Q: What does PBE give for Ni₅Sc₂B₄ in Pbam?
A: The E_form is -0.4 eV/atom.

Q: What does LDA give for ordered Na₀.₅Li₀.₅Te in P6₃/mmc (remark: without LO-TO splitting)?
A: The top zone-centre optical mode is 237 cm^-1.

Q: What does PBE give for a sheet of GaTe (-1% biaxial strain in its plane)?
A: The calculated VBM–CBM gap is 1.6 eV.

Q: What does r²SCAN give for ordered Hf₀.₅Ti₀.₅O₂ in P4̄2₁m (uniaxial [100] strain of -0.5%) (remark: doubtful)?
A: The electron band mass is 3.57 m_0.

Task: estimate the PBE result for antifluorite disodium oxide.
Answer: calculated minimum vertical band gap 2.027 eV

Q: What does PBEsol give for TiSi2C3 in P3m1 (-0.75% biaxial strain in the (0001) plane)?
A: The calculated VBM–CBM gap is 1.1 eV.

Q: What does LDA give for MnZr₃Hf₄ in Pmm2 (shear strain of +3.38% between the [001] and [010] directions)?
A: The calculated VBM–CBM gap is 0.0 eV.

Q: What does LDA give for GeSi₂O₆ in C222 (-0.5% (001) biaxial strain)?
A: The calculated VBM–CBM gap is 4.3 eV.

Q: What does optB88-vdW give for a two-dimensional (2D) nanosheet of FeS (ferrous sulfide) (+1.5% in-plane uniaxial strain perpendicular to the shortest lattice vector, other dimensions fixed)?
A: The calculated VBM–CBM gap is 0.0 eV.

Q: What does r²SCAN give for R-niobium(V) oxide in C2/m (+2% (001) biaxial strain) (remark: doubtful: the result may owe much to the strain of another method's geometry)?
A: The calculated VBM–CBM gap is 2.7 eV.
Experiment gives unstrained Nb2O5 (amorphous) a band gap of 3.4 eV.

Q: What does PBEsol give for Ir₃Pa in Pm3̄m (-2.4% (001) biaxial strain)?
A: The D(E) averaged from about 0.2 eV below to about 0.2 eV above EF is 0.470 states/eV per atom, the ⟨vF⟩ is 6.322 10⁵ m/s, the total energy per atom referenced to zero strain is 30.18 meV atom⁻¹ and the mean in-plane stress σ∥ (positive = tensile) is -12.77 GPa.

Task: estimate the PBEsol result for AlInO₃ in P6₃/mmc.
Answer: mh* (harmonic average over directions) 1.432 m_0

Task: estimate the r²SCAN result for MnLaSbO in P4/nmm (remark: not the ground state).
Answer: magnetization M 1.1 μB/atom

Task: estimate the PBE result for SnZrHf₂O₈ in Cmmm (under 6 GPa).
Answer: a-axis lattice constant 6.789 Å, cell length b 6.821 Å, lattice constant c 6.442 Å, mass per unit volume 7.737 g cm⁻³, mean nearest-neighbour distance 2.073 Å and shortest center-to-vertex distance in the Zr coordination polyhedron 2.085 Å

Q: What does PBE give for Pb₅SnSi₂ in P3m1?
A: The lowest q = 0 optical phonon frequency ν_opt (minus sign if imaginary) is 16.00 cm^-1.

Q: What does vdW-DF-cx give for SnTi₂WS₈ in C2/m (remark: doubtful: it includes the strain energy of another functional's geometry)?
A: The E_form is -1.0 eV/atom.